Computed values

Formula	Space group	Functional	Vickers hardness (empirical model) [GPa]
In2PAs	P213	GFN1-xTB (tight binding)	2.491